Calculated properties

crystal & space group & case & functional & result \\
\hline
HfNbS4 & - & sheet, +1% biaxial strain in its plane & DFT-PBE & density of states N(E) averaged over approximately E$_F$ ± 0.2 eV 0.411 states/eV per atom \\
B2 WMo & Pm-3m & - & DFT (r2SCAN) & density of states N(E) averaged over approximately E$_F$ ± 0.2 eV 0.469 states/eV per atom; ⟨v$_F$⟩ 6.656 10⁵ m/s; Hill shear modulus 145.4 GPa; VRH-averaged elastic modulus E 376.2 GPa; elastic constant C$_{11}$ 538.3 GPa; elastic constant C$_{12}$ 187.2 GPa \\
tetragonal WHfO$_4$ & P4/mmm, no. 123 & under biaxial strain of +1% in the (110) plane & DFT-PBE & density of states N(E) averaged over approximately E$_F$ ± 0.2 eV 0.833 states/eV per atom; energy relative to the unstrained structure 4.187 meV/atom; half-trace of the in-plane stress tensor (compression negative) 5.369 GPa \\
ε-tantalum nitride & P-62m, no. 189 & ε = +1.6% along [0001], all other strain components zero & RPBE & density of states N(E) averaged over approximately E$_F$ ± 0.2 eV 0.096 states/eV per atom \\
hexagonal WNbS$_4$ & P-6m2, no. 187 & - & r²SCAN+rVV10 & density of states N(E) averaged over approximately E$_F$ ± 0.2 eV 0.419 states/eV per atom \\
Ti2PtNiSi4 & Pm & -1.6% biaxial strain in the (001) plane & DFT-PBE & density of states N(E) averaged over approximately E$_F$ ± 0.2 eV 0.402 states/eV per atom; energy relative to the unstrained structure 4.850 meV/atom; half-trace of the in-plane stress tensor (compression negative) -2.881 GPa \\
orthorhombic NbZr$_2$Hf$_2$C$_3$N$_2$ & Imm2, no. 44 & under biaxial strain of -1.5% in the (100) plane & DFT-PBEsol & density of states N(E) averaged over approximately E$_F$ ± 0.2 eV 0.260 states/eV per atom; energy relative to the unstrained structure 10.12 meV/atom; half-trace of the in-plane stress tensor (compression negative) -9.246 GPa \\
monoclinic ordered PtGe$_{0.25}$Si$_{0.75}$ & Pm, no. 6 & under biaxial strain of +1% in the (010) plane & DFT-PBEsol & density of states N(E) averaged over approximately E$_F$ ± 0.2 eV 0.239 states/eV per atom; energy relative to the unstrained structure 1.889 meV/atom; half-trace of the in-plane stress tensor (compression negative) 2.030 GPa \\
trigonal PbSi$_4$C$_4$Sn & P3m1, no. 156 & in the unit cell of GeSi$_4$C$_4$Sn & DFT (r2SCAN) & density of states N(E) averaged over approximately E$_F$ ± 0.2 eV 0.226 states/eV per atom \\
orthorhombic Ga$_2$In$_2$SeTe$_3$ & Pmm2, no. 25 & - & DFT (r2SCAN) & density of states N(E) averaged over approximately E$_F$ ± 0.2 eV 0.394 states/eV per atom \\
tetragonal Au$_2$Sb & P4/nmm, no. 129 & in the unit cell of Cu$_2$Sb & PW91 & density of states N(E) averaged over approximately E$_F$ ± 0.2 eV 0.302 states/eV per atom \\
orthorhombic Sn$_2$Cu$_3$Ag$_3$ & Pmm2, no. 25 & under biaxial strain of -0.75% in the (100) plane & DFT-PBE & density of states N(E) averaged over approximately E$_F$ ± 0.2 eV 0.274 states/eV per atom; half-trace of the in-plane stress tensor (compression negative) -0.740 GPa \\